First-principles data

VTaO₄ [I4₁md], +2% biaxial strain in the (001) plane; revTPSS; largest atomic spin magnetic moment 1.740 μ_B
Ru₂GaBi [P2₁]; DFT-r2SCAN; shortest bond length from Ga to its first coordination sphere 2.518 Å; d_max from Ga to its first coordination shell 3.267 Å
FeBi [Cmcm]; MACE-MPA-0 (machine-learned potential) (remark: not the ground state; doubtful: it relaxed to a cell whose proportions differ from the given one's by over 8%); mean atomic volume 21.2 Å³/atom
SnCrTe₃, 2D slab, on the lattice of GeCrTe3; DFT-PBEsol; work function Φ 4.64 eV